KNaHfF6 [P-31c, trigonal] was studied in r2SCAN meta-GGA, where its electron mass (in the ab plane) equals 0.63 m_e and its electron mass (along c) equals 0.67 m_e.
Within r2SCAN+rVV10, Tl2TaCl6 [C2/m, monoclinic] is found to have an electron mass (at 3° from a) of 1.4 m_e, an electron mass (along b) of 3.6 m_e and an electron mass (at 3° from the normal to the ab plane) of 8.2 m_e.